Calculated properties

Crystal; Space group; Case; Method; Remark; Result
AsTe3Y4; Cmmm, #65; V_Te (q = 0) defect (site 2 of 2), relative to the pure elements, supercell of 32 atoms; HSE06 hybrid DFT; doubtful: it includes the strain energy of another functional's geometry; formation enthalpy 3.83 eV
Rh7Co; Fm-3m; -; vdW-DF; not the ground state; "average DOS within approximately ±0.4 eV of the Fermi level 1.409 states/eV per atom; spin polarization near the Fermi level -1.42 %; highest spin moment of any atom 1.897 Bohr magnetons"
Ag12GaZn3; P4/mmm, #123; V_Ag (q = 0) defect (site 1 of 5), 32-atom supercell; DFT (PBEsol); -; average DOS within approximately ±0.4 eV of the Fermi level 0.275 states/eV per atom
C6Hf3NbTi2; C2/m, #12; Hf_Ti (q = 0) defect, relative to the pure elements, supercell of 24 atoms; HSE06 hybrid DFT; doubtful: it includes the strain energy of another functional's geometry; formation enthalpy -0.09 eV
Cl2HfTe2; C2/m, #12; (001) face, slab thickness = 12.9 Å; HSE06 hybrid DFT; -; VBM depth below vacuum 5.50 eV
Ba3Cu2O9Ru; P-3m1, #164; Ru_Cu (q = 0) defect, 30-atom supercell; PBEsol+DMFT; -; "largest local d moment surviving at long times in the paramagnet 1.947 Bohr magnetons; largest instantaneous d-shell magnetic moment 2.388 Bohr magnetons"
YLuSc2O6; R3; neutral Sc vacancy (site 2 of 2), 40-atom cell; r2SCAN+D3(BJ); -; "net spin magnetisation per cell 3 Bohr magnetons; highest spin moment of any atom 0.621 Bohr magnetons"
BiIn3S6Sb2; Cm, #8; -; r2SCAN+rVV10; -; "density 5.246 g/cm^3; average nearest-neighbor distance ⟨dNN⟩ 2.742 Å; a-axis length 6.837 Å; b lattice parameter 11.83 Å; lattice parameter c 8.069 Å; cell angle beta (conventional cell) 106.4 deg"
PbBiAsO5; P-1; -; DFT (PBEsol); -; electron effective mass 0.60 m_e
orthorhombic YMnSi; Pnma; neutral antisite Y on the Mn sublattice, 24-site supercell; DFT (PBEsol); -; "average DOS within approximately ±0.4 eV of the Fermi level 0.860 states/eV per atom; spin polarization near the Fermi level -7.22 %; net spin magnetisation per cell 3.693 Bohr magnetons; highest spin moment of any atom 2.786 Bohr magnetons"
Sr8MgIn2; Immm; (010) surface, 9.6 Å film; TM; doubtful: it includes the strain energy of another functional's geometry; surface energy 0.56 J m⁻²
Au2Mg3Zn4; C2/m, #12; Li_Zn defect (next to 2 Au, 6 Mg and 2 Zn), 1 in every 16 substituted; vdW-DF3-opt1; doubtful: it includes the strain energy of another functional's geometry; energy of substitution -0.18 eV
Ti2CoAl; Cm; Ta substituting for Ti (3-fold site), 1 in 18; r2SCAN meta-GGA; -; "average DOS within approximately ±0.4 eV of the Fermi level 0.824 states/eV per atom; spin polarization near the Fermi level -8.82 %; net spin magnetisation per cell 7.163 Bohr magnetons; highest spin moment of any atom 1.026 Bohr magnetons"
Ge7Ni12Pd2; P-6, #174; Ni_Ge (q = 0) defect (site 1 of 3), 42-atom supercell; r2SCAN meta-GGA; -; "average DOS within approximately ±0.4 eV of the Fermi level 0.530 states/eV per atom; spin polarization near the Fermi level -17.07 %; net spin magnetisation per cell 2.459 Bohr magnetons; highest spin moment of any atom 0.981 Bohr magnetons"
Cu2MgPtSc4; R-3m, #166; V_Cu (q = 0) defect, 32-atom supercell; r2SCAN meta-GGA; -; "average outward displacement of the defect's nearest neighbors 0.012 Å; largest displacement of a host atom 0.101 Å"
spinel CdO4Rh2; -; V_Rh (q = 0) defect, 28-atom supercell; r2SCAN meta-GGA; -; "average outward displacement of the defect's nearest neighbors 0.238 Å; largest displacement of a host atom 0.324 Å"